Computed values

V_O with added H near the a-SiO2/a-InGaZnO4 interface (model 2), d_int = 1.3 Å (in a-InGaZnO4, from interface #2) by HISS (remark: one site in one model; a lower structure may be missing; the passivant doesn't stay bonded at the defect; its depth differs with its charge; not checked against measurements) => passivation reaction energy (negative if exothermic) exchanging atoms with H2 molecules (Fermi level at mid-gap of amorphous InGaZnO4) -2.64 eV
an O vacancy with added H near the interface of amorphous Al2O3 on amorphous InGaZn4O7, 0.2 Å into the amorphous InGaZn4O7 from interface 2 by HISS (remark: one site in one model; a lower structure may be missing; the passivant doesn't stay bonded at the defect; includes a wider rearrangement of the stack; not checked against measurements) => passivation reaction energy (negative if exothermic) exchanging atoms with H2 molecules (Fermi level at mid-gap of amorphous InGaZn4O7) -2.29 eV
Ti_Zn with added H near the a-HfO2/a-InGaZn4O7 interface, d_int = 2.0 Å (in a-InGaZn4O7, from interface #1) by DFT-HSE06 (remark: one site in one model; an unsure charge correction; not checked against measurements) => passivation reaction energy (negative if exothermic) exchanging atoms with H2 molecules (Fermi level at mid-gap of amorphous InGaZn4O7) -1.90 eV
V_In–3H complex near the interface of a-HfO2 on a-In3GaZn2O8, d_int = 3.2 Å (in a-In3GaZn2O8, from interface #1) by DFT-HSE06 (remark: one site in one model; not checked against measurements) => passivation reaction energy (negative if exothermic) exchanging atoms with H2 molecules (Fermi level at mid-gap of amorphous In3GaZn2O8) -6.48 eV